Task: estimate the DFT (r2SCAN) result for In3Co3Pd2 [P-62m].
Answer: lowest ω_opt(Γ) (< 0 if imaginary) 64.64 1/cm

Q: What does DFT (PBEsol) give for PtNi [R-3m]?
A: The lowest ω_opt(Γ) (< 0 if imaginary) is 134.8 1/cm.

Task: estimate the DFT (r2SCAN) result for B4AlSb3As2 [Imm2].
Answer: lowest ω_opt(Γ) (< 0 if imaginary) 60.10 1/cm

Q: What does MACE-MPA-0+D3(BJ) (machine-learned potential) give for Ga5In3Se5S3 [P3m1] (under biaxial strain of +1.5% in the (0001) plane)?
A: The lowest ω_opt(Γ) (< 0 if imaginary) is 15.47 1/cm.

Q: What does DFT (PBEsol) give for BiCa2IO6 [R3]?
A: The lowest ω_opt(Γ) (< 0 if imaginary) is 108.5 1/cm, the one-third of the trace of the high-frequency dielectric tensor is 5.809 and the static refractive index n(0) averaged over directions is 2.410.

Task: estimate the DFT (PBEsol) result for Zn2SrP [I-4m2].
Answer: lowest ω_opt(Γ) (< 0 if imaginary) 99.94 1/cm

Q: What does PET-OMAD-S+D3(BJ) (machine-learned potential) give for CdBaOTe [P6_3mc]?
A: The lowest ω_opt(Γ) (< 0 if imaginary) is 40.91 1/cm, the direction-averaged lattice contribution to the thermal conductivity at 300 K is 2.113 W/m·K, the lattice thermal conductivity perpendicular to the c axis at 300 K is 2.412 W/m·K, the lattice thermal conductivity parallel to c (300 K) is 1.514 W/m·K and the isotopically pure lattice thermal conductivity κ_pure at 300 K, averaged over x, y and z is 2.128 W/m·K.

Task: estimate the DFT (PBEsol) result for SnZrBa2O6 [P4/mmm].
Answer: lowest ω_opt(Γ) (< 0 if imaginary) 83.46 1/cm, one-third of the trace of the high-frequency dielectric tensor 4.769, static refractive index n(0) averaged over directions 2.184 and Δn (ne − no) 0.005

Q: What does DFT (PBEsol) give for barium aluminum niobate (Ba2AlNbO6) [Fm-3m] (at 3 GPa)?
A: The lowest ω_opt(Γ) (< 0 if imaginary) is 138.3 1/cm, the one-third of the trace of the high-frequency dielectric tensor is 4.954, the static refractive index n(0) averaged over directions is 2.226 and the Δn (ne − no) is 0.000.

Q: What does DFT (PBEsol) give for Ba3SeTe2 [P-3m1]?
A: The lowest ω_opt(Γ) (< 0 if imaginary) is 56.04 1/cm, the direction-averaged lattice contribution to the thermal conductivity at 300 K is 4.291 W/m·K, the lattice thermal conductivity perpendicular to the c axis at 300 K is 4.087 W/m·K, the lattice thermal conductivity parallel to c (300 K) is 4.700 W/m·K and the isotopically pure lattice thermal conductivity κ_pure at 300 K, averaged over x, y and z is 4.365 W/m·K.

Task: estimate the PET-MAD-S 1.6 (machine-learned potential) result for HgKCsF6 [P3m1] (at the lattice parameters of CsRbHgF6).
Answer: lowest ω_opt(Γ) (< 0 if imaginary) 36.82 1/cm

Q: What does HISS give for half-Heusler IrTiSb (at 2 GPa)?
A: The lowest ω_opt(Γ) (< 0 if imaginary) is 209.1 1/cm.